DFT results

We ran r2SCAN+rVV10 on Y3RuSb6 (P2_1) and found that its energy of formation is -0.86 eV per atom.
When CuNi3O4 (I4/mmm) is calculated with HSE, the energy of formation is -1.23 eV per atom.
When Ba2CrN3 (P-1) is calculated with r²SCAN, the energy of formation is -1.04 eV per atom.
When Rb10MnGa9O20(OH)4 (P1) is calculated with r2SCAN+rVV10, the energy of formation is -1.88 eV per atom.
We ran r2SCAN+rVV10 on ScSnSbS5 (P2_1/m) and found that its energy of formation is -0.91 eV per atom.
We ran r2SCAN+rVV10 on Ag2TiNbS4 (P2_1/m) and found that its energy of formation is -0.96 eV per atom.
When Co2Zn3Sb4 (P2_1) is calculated with r2SCAN+rVV10, the energy of formation is -0.04 eV per atom.
When Ta2BC (Cmcm) is calculated with r²SCAN, the energy of formation is -0.74 eV per atom.